| Compound | Symmetry | Theory | Result |
|---|---|---|---|
| tetragonal LaPd2SnSb | P4/nmm | r2SCAN | plasma energy 4.16 eV; root-mean-square Fermi velocity 4.92 ×10⁵ m/s; product of electrical resistivity ρ and carrier mean free path λ 16.3 ×10⁻¹⁶ Ω m²; lowest plasma frequency ω_p 2.48 eV; largest principal value of ω_p 4.78 eV; best-axis ρλ 12.5 ×10⁻¹⁶ Ω m² |
| tetragonal Mg3PdPt2 | P4/mmm | r2SCAN | plasma energy 7.14 eV; root-mean-square Fermi velocity 12.2 ×10⁵ m/s; product of electrical resistivity ρ and carrier mean free path λ 12.2 ×10⁻¹⁶ Ω m²; lowest plasma frequency ω_p 6.63 eV; largest principal value of ω_p 8.06 eV; best-axis ρλ 9.69 ×10⁻¹⁶ Ω m² |
| monoclinic Hg3GaBr | C2 | r²SCAN+rVV10 | plasma energy 3.46 eV; root-mean-square Fermi velocity 7.61 ×10⁵ m/s; product of electrical resistivity ρ and carrier mean free path λ 33.7 ×10⁻¹⁶ Ω m²; lowest plasma frequency ω_p 2.09 eV; largest principal value of ω_p 5.21 eV; best-axis ρλ 16.4 ×10⁻¹⁶ Ω m² |
| Sc2Zr4Ge3C3 | C2/c | r2SCAN | plasma energy 2.84 eV; root-mean-square Fermi velocity 4.48 ×10⁵ m/s; product of electrical resistivity ρ and carrier mean free path λ 28.0 ×10⁻¹⁶ Ω m²; lowest plasma frequency ω_p 1.70 eV; largest principal value of ω_p 3.29 eV; best-axis ρλ 21.3 ×10⁻¹⁶ Ω m² |
| SrY3Co | Pm-3m | r2SCAN | plasma energy 2.15 eV; root-mean-square Fermi velocity 2.45 ×10⁵ m/s; product of electrical resistivity ρ and carrier mean free path λ 26.9 ×10⁻¹⁶ Ω m² |
| tetragonal Pd12In3Bi | P4/mmm | r2SCAN | plasma energy 3.52 eV; root-mean-square Fermi velocity 3.42 ×10⁵ m/s; product of electrical resistivity ρ and carrier mean free path λ 16.7 ×10⁻¹⁶ Ω m²; lowest plasma frequency ω_p 2.97 eV; largest principal value of ω_p 3.76 eV; best-axis ρλ 15.4 ×10⁻¹⁶ Ω m² |
| orthorhombic Pd2PtCu3 | Cmmm | r2SCAN | plasma energy 6.09 eV; root-mean-square Fermi velocity 6.05 ×10⁵ m/s; product of electrical resistivity ρ and carrier mean free path λ 9.04 ×10⁻¹⁶ Ω m²; lowest plasma frequency ω_p 5.79 eV; largest principal value of ω_p 6.26 eV; best-axis ρλ 8.08 ×10⁻¹⁶ Ω m² |
| trigonal Pt2ScO6 | P-31m | r2SCAN | plasma energy 1.51 eV; root-mean-square Fermi velocity 1.46 ×10⁵ m/s; product of electrical resistivity ρ and carrier mean free path λ 32.6 ×10⁻¹⁶ Ω m²; lowest plasma frequency ω_p 1.30 eV; largest principal value of ω_p 1.85 eV; best-axis ρλ 22.0 ×10⁻¹⁶ Ω m² |